InGaZnO4 (amorphous, low density, 4.75 g/cm³), O atom (bonded to 2 In, 1 Ga and 1 Zn at 1.85 to 2.48 Å), no defects, quench #6 | r²SCAN with semicore states (remark: such values missed their lab check; a learned potential made the glass) | ¹⁷O NMR quadrupolar coupling parameter C_Q 3.02 MHz